formula; system; theory; remark; net Mo growth per cycle (200 °C) [atoms/nm²]
Mo thermal ALD on Mo(321) with Mo(C6H6)2 as the precursor and N2H4 as the co-reactant; doses: 10 Pa for 2 s then 100 Pa for 10 s, with 5 s purges; a mean-field microkinetic model on RPBE//rev-vdW-DF2 (worse than guessing on published processes); "this model missed its lab check; every site acts as a step edge in the model; the precursor already loosens a ligand as it lands; the model has no sink for the precursor's carbon, so any that stays limits growth; saturation is unsure, as dense layers rebuild the surface; no growth of Mo, with solid C favoured; that may be false, as this functional puts deposition too far uphill; not yet steady"; 0.0075